According to r2SCAN meta-GGA, rock-salt NaI (P = 0.5 GPa) has a mh* (harmonic average over directions) of 0.805 m_e.

When TaB2 (P6/mmm) is measured, a = 3.078, c = 3.265 Å (AlB2 type) and the density is 12.6 g/cm³ (AlB2 type, X-ray density). According to DFT (PBEsol), hexagonal TaB2 has an a-axis length of 3.085 Å, a c of 3.286 Å, a mass density of 12.42 g cm⁻³, a mean distance to the closest neighbouring atom of 1.995 Å, a distance from tantalum to the closest atom in its first coordination shell of 2.423 Å and a d_max from Ta to its first coordination shell of 2.423 Å.